Calculated properties

Pb3Fe2O4Cl2 (I4/mmm) by r2SCAN meta-GGA → density of states N(E) averaged over approximately E<sub>F</sub> ± 0.4 eV 0.267 states/eV per atom, spin polarization around the Fermi energy -81.60 %, max. atomic spin moment m<sub>s</sub> 3.607 Bohr magnetons